## amorphous In-Ga-Zn oxide (In:Ga:Zn = 4:2:3), O atom (bonded to 2 In and 2 Zn; 3.15 Å from the defect) at interstitial H (charge -1; as H on metal; nearest metals Zn at 1.6 Å, In at 1.9 Å, In at 2.4 Å, In at 3.1 Å and In at 3.2 Å)
r2SCAN meta-GGA results
remark: not checked against measurements; a learned potential made the glass; usually not the lowest form at this charge; includes a lasting rearrangement of the glass; without the cell's charged background, about 0.2 eV higher per unit of positive charge; with the core hole its sign may differ
initial-state ΔBE(O 1s) vs. the O mean in the defect-free film: 0.48 eV
change in the atom's initial-state O 1s binding energy on introducing the defect: 0.23 eV

## low-density amorphous InGaZnO4 (5.24 g/cm³), O atom (bonded to 2 In and 1 Ga; 3.77 Å from the defect) at an O vacancy holding two H (charge +2; as one H on metal and a hydroxyl; the missing O was bonded to 2 Ga and 1 Zn; nearest metals Ga at 1.7 Å, Ga at 1.9 Å, In at 4.0 Å, Ga at 4.0 Å and Zn at 4.2 Å)
r2SCAN meta-GGA results
remark: not checked against measurements; a learned potential made the glass; without the cell's charged background, about 0.2 eV higher per unit of positive charge; with the core hole its sign may differ
initial-state ΔBE(O 1s) vs. the O mean in the defect-free film: 0.23 eV
change in the atom's initial-state O 1s binding energy on introducing the defect: 0.13 eV

## amorphous mixed oxide of indium, gallium and zinc in the atomic proportions 2:1:2, O atom (bonded to 1 In and 2 Ga; to 2 In and 2 Ga without the defect; 3.32 Å from the defect) at an O vacancy (charge +2; the missing O was bonded to 2 In, 1 Ga and 1 Zn; nearest metals Zn at 1.9 Å, Ga at 2.0 Å, In at 2.4 Å, In at 2.6 Å and Ga at 3.3 Å)
r2SCAN meta-GGA results
remark: not checked against measurements; a learned potential made the glass; without the cell's charged background, about 0.2 eV higher per unit of positive charge; with the core hole its sign may differ
initial-state ΔBE(O 1s) vs. the O mean in the defect-free film: 0.00 eV
change in the atom's initial-state O 1s binding energy on introducing the defect: -0.11 eV

## amorphous mixed oxide of indium, gallium and zinc in the atomic proportions 5:1:6, O atom (bonded to 2 In and 2 Zn; 2.99 Å from the defect) at an O vacancy holding one H (charge +1; as H on metal; the missing O was bonded to 1 In, 1 Ga and 1 Zn; nearest metals Ga at 1.8 Å, In at 2.0 Å, Zn at 2.8 Å, In at 3.4 Å and Zn at 3.7 Å)
r2SCAN meta-GGA results
remark: not checked against measurements; a learned potential made the glass; without the cell's charged background, about 0.2 eV higher per unit of positive charge; with the core hole its sign may differ
initial-state ΔBE(O 1s) vs. the O mean in the defect-free film: 0.19 eV
change in the atom's initial-state O 1s binding energy on introducing the defect: 0.00 eV

## amorphous mixed oxide of indium, gallium and zinc in the atomic proportions 1:3:2, O atom (bonded to 1 In and 2 Ga; 2.45 Å from the defect) at an O vacancy (charge +2; the missing O was bonded to 2 In and 1 Ga; nearest metals Ga at 2.0 Å, Ga at 2.4 Å, In at 2.4 Å, In at 3.0 Å and Ga at 3.0 Å)
r2SCAN meta-GGA results
remark: not checked against measurements; a learned potential made the glass; includes a lasting rearrangement of the glass; without the cell's charged background, about 0.2 eV higher per unit of positive charge; with the core hole its sign may differ
initial-state ΔBE(O 1s) vs. the O mean in the defect-free film: 0.50 eV
change in the atom's initial-state O 1s binding energy on introducing the defect: 0.45 eV

## amorphous In-Zn oxide (In:Zn = 5:1), O atom (bonded to 3 In and 1 Zn; 2.96 Å from the defect) at interstitial H (charge -1; as H on metal; nearest metals In at 1.9 Å, In at 2.0 Å, In at 2.7 Å, In at 2.9 Å and In at 3.4 Å)
r2SCAN meta-GGA results
remark: not checked against measurements; a learned potential made the glass; usually not the lowest form at this charge; includes a lasting rearrangement of the glass; without the cell's charged background, about 0.2 eV higher per unit of positive charge; with the core hole its sign may differ
initial-state ΔBE(O 1s) vs. the O mean in the defect-free film: 0.35 eV
change in the atom's initial-state O 1s binding energy on introducing the defect: 0.03 eV

## amorphous mixed oxide of indium, gallium and zinc in the atomic proportions 1:4:1, O atom (bonded to 1 In and 2 Ga; 2.63 Å from the defect) at an O vacancy holding one H (charge -1; as H on metal; the missing O was bonded to 1 In and 2 Ga; nearest metals Ga at 1.7 Å, In at 1.8 Å, Ga at 2.3 Å, Ga at 3.2 Å and Ga at 3.3 Å)
r2SCAN meta-GGA results
remark: not checked against measurements; a learned potential made the glass; metals trap two of the electrons, and in HSE06 such forms are almost never as stable as charge +1; without the cell's charged background, about 0.2 eV higher per unit of positive charge; with the core hole its sign may differ
initial-state ΔBE(O 1s) vs. the O mean in the defect-free film: 0.00 eV
change in the atom's initial-state O 1s binding energy on introducing the defect: -0.20 eV

## amorphous mixed oxide of indium, gallium and zinc in the atomic proportions 1:2:1, O atom (bonded to 2 In, 1 Ga and 1 Zn; 2.84 Å from the defect) at an O vacancy holding one H (charge +1; as H on metal; the missing O was bonded to 3 Ga; nearest metals Ga at 1.7 Å, Ga at 2.7 Å, Zn at 3.2 Å, Ga at 3.3 Å and Zn at 3.5 Å)
r2SCAN meta-GGA results
remark: not checked against measurements; a learned potential made the glass; without the cell's charged background, about 0.2 eV higher per unit of positive charge; with the core hole its sign may differ
initial-state ΔBE(O 1s) vs. the O mean in the defect-free film: 0.30 eV
change in the atom's initial-state O 1s binding energy on introducing the defect: -0.10 eV

## amorphous mixed oxide of indium, gallium and zinc in the atomic proportions 1:3:6, O atom (of a hydroxyl; neighbours Ga at 2.01 Å (which has 4 O), Zn at 2.07 Å (4 O), In at 2.27 Å (5 O); H at 1.013 Å; 1.01 Å from the defect) at interstitial H (charge +1; as a hydroxyl; nearest metals Ga at 2.4 Å, In at 2.6 Å, In at 2.6 Å, Zn at 2.7 Å and Zn at 2.9 Å)
r2SCAN meta-GGA results
remark: not checked against measurements; a learned potential made the glass; without the cell's charged background, about 0.2 eV higher per unit of positive charge; with the core hole its sign may differ
initial-state ΔBE(O 1s) vs. the O mean in the defect-free film: 1.06 eV
change in the atom's initial-state O 1s binding energy on introducing the defect: 1.57 eV

## amorphous Ga-Zn oxide (Ga:Zn = 5:1), O atom (bonded to 3 Ga; 3.36 Å from the defect) at interstitial H (charge +1; as a hydroxyl; nearest metals Ga at 2.4 Å, Ga at 2.6 Å, Ga at 2.6 Å, Ga at 2.8 Å and Ga at 3.4 Å)
r2SCAN meta-GGA results
remark: not checked against measurements; a learned potential made the glass; includes a lasting rearrangement of the glass; without the cell's charged background, about 0.2 eV higher per unit of positive charge; with the core hole its sign may differ
initial-state ΔBE(O 1s) vs. the O mean in the defect-free film: -0.17 eV
change in the atom's initial-state O 1s binding energy on introducing the defect: 0.05 eV

## amorphous Ga-Zn oxide (Ga:Zn = 1:5), O atom (bonded to 4 Zn; 3.89 Å from the defect) at an O vacancy (charge 0; the missing O was bonded to 4 Zn; nearest metals Zn at 1.5 Å, Zn at 1.6 Å, Zn at 2.3 Å, Zn at 2.4 Å and Zn at 3.6 Å)
r2SCAN meta-GGA results
remark: not checked against measurements; a learned potential made the glass; with the core hole its sign may differ
initial-state ΔBE(O 1s) vs. the O mean in the defect-free film: -0.52 eV
change in the atom's initial-state O 1s binding energy on introducing the defect: -0.16 eV

## amorphous mixed oxide of indium, gallium and zinc in the atomic proportions 2:1:1, O atom (bonded to 1 Ga and 2 Zn; to 1 Ga and 3 Zn without the defect; 3.53 Å from the defect) at interstitial H (charge -1; as a hydroxyl; nearest metals Ga at 2.3 Å, Ga at 2.4 Å, Zn at 2.6 Å, Zn at 2.6 Å and Zn at 2.6 Å)
r2SCAN meta-GGA results
remark: not checked against measurements; a learned potential made the glass; it may ionize in a larger cell; metals trap two of the electrons, and in HSE06 such forms are almost never as stable as charge +1; without the cell's charged background, about 0.2 eV higher per unit of positive charge; with the core hole its sign may differ
initial-state ΔBE(O 1s) vs. the O mean in the defect-free film: 0.00 eV
change in the atom's initial-state O 1s binding energy on introducing the defect: 0.12 eV

## amorphous mixed oxide of indium, gallium and zinc in the atomic proportions 1:1:2, O atom (bonded to 2 In, 1 Ga and 1 Zn; 3.69 Å from the defect) at an O vacancy holding two H (charge +2; as one H on metal and a hydroxyl; the missing O was bonded to 3 In and 1 Zn; nearest metals Zn at 1.9 Å, In at 2.0 Å, In at 2.3 Å, In at 2.9 Å and Zn at 3.7 Å)
r2SCAN meta-GGA results
remark: not checked against measurements; a learned potential made the glass; without the cell's charged background, about 0.2 eV higher per unit of positive charge; with the core hole its sign may differ
initial-state ΔBE(O 1s) vs. the O mean in the defect-free film: 0.09 eV
change in the atom's initial-state O 1s binding energy on introducing the defect: 0.01 eV

## a-GaZnO (Ga:Zn = 2:1), O atom (bonded to 2 Ga and 1 Zn; 3.31 Å from the defect) at an O vacancy holding two H (charge 0; as two H on metals; the missing O was bonded to 3 Ga; nearest metals Ga at 1.9 Å, Ga at 2.0 Å, Ga at 2.4 Å, Ga at 3.3 Å and Ga at 3.4 Å)
r2SCAN meta-GGA results
remark: not checked against measurements; a learned potential made the glass; with the core hole its sign may differ
initial-state ΔBE(O 1s) vs. the O mean in the defect-free film: -0.59 eV
change in the atom's initial-state O 1s binding energy on introducing the defect: -0.06 eV

## amorphous mixed oxide of indium, gallium and zinc in the atomic proportions 3:1:1, O atom (bonded to 3 In and 1 Ga; 3.77 Å from the defect) at interstitial H (charge +1; as a hydroxyl; nearest metals Zn at 2.4 Å, In at 2.6 Å, Ga at 2.7 Å, In at 3.1 Å and In at 3.1 Å)
r2SCAN meta-GGA results
remark: not checked against measurements; a learned potential made the glass; without the cell's charged background, about 0.2 eV higher per unit of positive charge; with the core hole its sign may differ
initial-state ΔBE(O 1s) vs. the O mean in the defect-free film: 0.01 eV
change in the atom's initial-state O 1s binding energy on introducing the defect: 0.00 eV

## a-InGaO (In:Ga = 1:5), O atom (bonded to 3 Ga; 2.65 Å from the defect) at an O vacancy (charge +2; the missing O was bonded to 3 Ga; nearest metals Ga at 2.1 Å, Ga at 2.6 Å, Ga at 2.7 Å, Ga at 3.1 Å and Ga at 3.4 Å)
r2SCAN meta-GGA results
remark: not checked against measurements; a learned potential made the glass; includes a lasting rearrangement of the glass; without the cell's charged background, about 0.2 eV higher per unit of positive charge; with the core hole its sign may differ
initial-state ΔBE(O 1s) vs. the O mean in the defect-free film: 0.54 eV
change in the atom's initial-state O 1s binding energy on introducing the defect: 0.49 eV

## amorphous In-Ga-Zn oxide (In:Ga:Zn = 10:1:1), O atom (bonded to 3 In and 1 Zn; 2.68 Å from the defect) at interstitial H (charge -1; as a hydroxyl; nearest metals In at 2.5 Å, In at 2.8 Å, In at 2.8 Å, Ga at 2.8 Å and Zn at 2.9 Å)
r2SCAN meta-GGA results
remark: not checked against measurements; a learned potential made the glass; it may ionize in a larger cell; metals trap two of the electrons, and in HSE06 such forms are almost never as stable as charge +1; includes a lasting rearrangement of the glass; without the cell's charged background, about 0.2 eV higher per unit of positive charge; with the core hole its sign may differ
initial-state ΔBE(O 1s) vs. the O mean in the defect-free film: 0.05 eV
change in the atom's initial-state O 1s binding energy on introducing the defect: -0.30 eV

## In2O3 in the amorphous state, O atom (bonded to 4 In; 2.81 Å from the defect) at an O vacancy holding one H (charge +1; as H on metal; the missing O was bonded to 4 In; nearest metals In at 2.2 Å, In at 2.2 Å, In at 2.4 Å, In at 2.6 Å and In at 3.6 Å)
r2SCAN meta-GGA results
remark: not checked against measurements; a learned potential made the glass; includes a lasting rearrangement of the glass; without the cell's charged background, about 0.2 eV higher per unit of positive charge; with the core hole its sign may differ
initial-state ΔBE(O 1s) vs. the O mean in the defect-free film: 0.67 eV
change in the atom's initial-state O 1s binding energy on introducing the defect: 0.17 eV

## a-InGaO (In:Ga = 3:1), O atom (neighbours In at 2.13 Å (which has 5 O), In at 2.16 Å (6 O), In at 2.22 Å (5 O), In at 2.31 Å (6 O)), defect-free quenched configuration #3
r2SCAN meta-GGA results
remark: not checked against measurements; a learned potential made the glass
initial-state ΔBE(O 1s) vs. the O mean in the defect-free film: 0.52 eV

## amorphous Ga2O3, O atom (neighbours Ga at 1.95 Å (which has 3 O), Ga at 1.97 Å (5 O), Ga at 2.00 Å (4 O), Ga at 2.10 Å (5 O); 2.22 Å from the defect) at an O vacancy (charge 0; the missing O was bonded to 3 Ga; nearest metals Ga at 1.6 Å, Ga at 1.6 Å, Ga at 1.9 Å, Ga at 3.4 Å and Ga at 3.5 Å)
r2SCAN meta-GGA results
remark: not checked against measurements; a learned potential made the glass; with the core hole its sign may differ
initial-state ΔBE(O 1s) vs. the O mean in the defect-free film: 1.00 eV
change in the atom's initial-state O 1s binding energy on introducing the defect: 0.97 eV

## amorphous mixed oxide of indium, gallium and zinc in the atomic proportions 2:2:1, O atom (of a hydroxyl; neighbours Zn at 2.05 Å (which has 4 O), In at 2.21 Å (5 O), Zn at 2.21 Å (5 O); H at 0.986 Å; 0.99 Å from the defect) at interstitial H (charge -1; as a hydroxyl; nearest metals Zn at 2.5 Å, In at 2.7 Å, In at 2.8 Å, Ga at 2.9 Å and Zn at 2.9 Å)
r2SCAN meta-GGA results
remark: not checked against measurements; a learned potential made the glass; it may ionize in a larger cell; metals trap two of the electrons, and in HSE06 such forms are almost never as stable as charge +1; includes a lasting rearrangement of the glass; without the cell's charged background, about 0.2 eV higher per unit of positive charge; with the core hole its sign may differ
initial-state ΔBE(O 1s) vs. the O mean in the defect-free film: 0.75 eV
change in the atom's initial-state O 1s binding energy on introducing the defect: 1.58 eV

## a-InZnO (In:Zn = 1:1), O atom (bonded to 2 In and 2 Zn; to 1 In and 3 Zn without the defect; 3.62 Å from the defect) at interstitial H (charge +1; as a hydroxyl; nearest metals In at 2.3 Å, Zn at 2.5 Å, In at 2.6 Å, In at 2.6 Å and In at 2.9 Å)
r2SCAN meta-GGA results
remark: not checked against measurements; a learned potential made the glass; without the cell's charged background, about 0.2 eV higher per unit of positive charge; with the core hole its sign may differ
initial-state ΔBE(O 1s) vs. the O mean in the defect-free film: -0.03 eV
change in the atom's initial-state O 1s binding energy on introducing the defect: 0.02 eV

## amorphous In-Ga-Zn oxide (In:Ga:Zn = 1:1:4), O atom (bonded to 4 Zn; 3.86 Å from the defect) at an O vacancy holding two H (charge 0; as two H on metals; the missing O was bonded to 1 Ga and 2 Zn; nearest metals Zn at 1.8 Å, Zn at 1.9 Å, Ga at 2.4 Å, Zn at 3.3 Å and Ga at 3.3 Å)
r2SCAN meta-GGA results
remark: not checked against measurements; a learned potential made the glass; with the core hole its sign may differ
initial-state ΔBE(O 1s) vs. the O mean in the defect-free film: -0.38 eV
change in the atom's initial-state O 1s binding energy on introducing the defect: -0.02 eV

## amorphous In-Ga oxide (In:Ga = 1:2), O atom (bonded to 3 Ga; 2.45 Å from the defect) at an O vacancy holding two H (charge 0; as two H on metals; the missing O was bonded to 4 Ga; nearest metals Ga at 1.6 Å, Ga at 2.1 Å, Ga at 2.3 Å, Ga at 2.3 Å and Ga at 3.2 Å)
r2SCAN meta-GGA results
remark: not checked against measurements; a learned potential made the glass; with the core hole its sign may differ
initial-state ΔBE(O 1s) vs. the O mean in the defect-free film: 0.37 eV
change in the atom's initial-state O 1s binding energy on introducing the defect: 0.29 eV